Simulation summary

formula  system  functional  mean length of the Hf–O bonds to the ligand's carboxyl donors [Å]  Hf–O(H) bond length (avg.) [Å]  mean Hf–O(aqua) distance [Å]  number of H-bonds donated by the solute to the outer waters  number of hydrogen bonds donated to the solute by outer-shell water molecules
[Hf(C8H4O4)(OH)2(H2O)3] in aqueous solution  pentagonal bipyramidal, singlet, ligand bound by 2 carboxyl O; ligand, in any protonation state: phthalate  B3LYP-D4/C-PCM with 12 explicit outer waters  2.156  2.064  2.268  6  7